LiMoO2 (P-1) by AMSET without the carriers' screening of phonons (r²SCAN's bands fitted to HSE06's, with spin-orbit coupling) => ratio of the best axis's peak power factor with electrons at 900 K by AMSET to the worst axis's at that doping 99.2, peak power factor with electrons at 900 K by AMSET along the best axis 30.0 μW/(cm K²), conductivity with 10¹⁹ electrons per cm³ at 900 K by AMSET 4 S/cm, mobility with 10¹⁹ electrons per cm³ at 900 K by AMSET 2 cm²/(V s)